Simulation summary

α-cristobalite SiO2(101) with 4.9 NH2 per nm², etch step (*O)SiF3 + HF(g) + H2O(g) → *OH + H2O(g) + SiF4(g) (HF breaking the last Si-O back bond, with H2O as the proton's relay; once the site has reacted with 2 HF), simulation box with 1.63 nm² in-plane area
functional: RPBE//r2SCAN+rVV10
remark: r2SCAN+rVV10 missed its lab check on barriers; a higher saddle may lie on the way; a lower path may exist; the saddle covers only a later part of the step; the surface is metastable, as it has a lower form
transition-state energy (relative to the separated reactants): 0.75 eV

porous OSG low-k dielectric (SiCOH) with Si:CH3 = 3:2 (represented by Si27C18O45H54), reaction Si-CH3 + CH3OH → Si-OCH3 + CH4 of one molecule with one Si-CH3 bond, attack at the Si of one SiO3C1 unit, 1.84 Å bond taken as typical, leaving C attached to 3 H and 1 Si at 111°, 111° and 111° to this bond
functional: rev-vdW-DF2 on r2SCAN+rVV10 geometries
remark: barely checked against measurements; the glass is a bond-switching model; probably about 0.2 eV too low, to judge by coupled cluster on molecules
transition-state energy (relative to the free gas and the empty glass): 1.65 eV
activation barrier (from the molecule's lowest state beside the bond): 2.09 eV

amorphous SiO_x (x = 1.75) in a supercell of composition Si40O70, reaction Si-Si + NH3 → Si-NH2 + H-Si of one molecule with one Si-Si bond, breaking one 2.37 Å bond picked to give a low-energy transition state, where the target Si bonds to 2 O and 2 Si and the outgoing Si to 3 O and 1 Si, making angles of 103°, 112° and 117° with the bond being broken
functional: r2SCAN on r2SCAN+rVV10 geometries
remark: barely checked against measurements; the glass is a bond-switching model; other bonds change too; probably about 0.2 eV too low, to judge by coupled cluster on molecules
transition-state energy (relative to the free gas and the empty glass): 2.32 eV
activation barrier (from the molecule's lowest state beside the bond): 2.53 eV

amorphous-phase Zr2Al2O7, reaction Al-O + H2 → Al-H + H-O of one molecule with one Al-O bond, one reaction site chosen for a low transition state: 1.81 Å bond, attacked Al 5-fold coordinated by O, leaving O linked to 1 Al and 2 Zr, making angles of 101° and 125° with the bond
functional: r2SCAN on r2SCAN+rVV10 geometries
remark: barely checked against measurements; a learned potential made the glass; other bonds change too; probably about 0.2 eV too low, to judge by coupled cluster on molecules; the search is unsure in glasses with a metal; the attacked bond doesn't fully break
transition-state energy (relative to the free gas and the empty glass): 1.51 eV
activation barrier (from the molecule's lowest state beside the bond): 0.81 eV

amorphous-phase GeS2, reaction S-S + HCl → S-Cl + H-S of one molecule with one S-S bond, one bond chosen as typical (2.06 Å), attacked S coordinated by 1 S and 1 Ge, leaving S by 1 S and 1 Ge, angle to the bond 94°
functional: r2SCAN on r2SCAN+rVV10 geometries
remark: barely checked against measurements; a learned potential made the glass; probably about 0.2 eV too low, to judge by coupled cluster on molecules
transition-state energy (relative to the free gas and the empty glass): 1.81 eV
activation barrier (from the molecule's lowest state beside the bond): 1.95 eV

borophosphosilicate glass with three B and two P to 14 Si (modelled as Si28B6P4O75), reaction P=O + HCl → P(Cl)-OH of one molecule with one P=O bond, at one 1.45 Å bond picked as typical, with the attacked P bonded to O at 1.45, O at 1.57, O at 1.57 and O at 1.58 Å, and the double bond's O to 1 P
functional: PBE0-D3(BJ) on r2SCAN+rVV10 geometries
remark: barely checked against measurements; the glass is a bond-switching model; probably about 0.2 eV too low, to judge by coupled cluster on molecules
transition-state energy (relative to the free gas and the empty glass): 0.94 eV
activation barrier (from the molecule's lowest state beside the bond): 1.49 eV

Si(100)-(2×1):Cl with one Cl on each dimer atom, etch step (*Si)2SiCl2 + Br(g) → (*Si)SiBrCl2 + *Si• (Br• breaking the Si-Si back bond; once the site has reacted with 1 Cl2), periodic surface cell, 1.18 nm² in area
functional: RPBE//r2SCAN+rVV10
remark: r2SCAN+rVV10 missed its lab check on barriers; includes the strain of a crowded layer; semilocal DFT tends to lower or remove radicals' barriers; the path was followed in a higher electronic state; without the halogen atom's spin-orbit coupling
transition-state energy (relative to the separated reactants): 0.45 eV

Ge(001)-2x1:Cl, reaction SiH2(g) + Cl* → SiH2Cl* (insertion in a surface bond) at a surface Ge atom, slab model with a 2.56 nm² lateral cell
functional: HSE06-D3(BJ)//r2SCAN+rVV10
remark: not checked against measurements; a barrierless path may exist; a lower path may exist; a structure isn't fully relaxed; other bonds change too
transition-state energy (relative to the separated reactants): -0.99 eV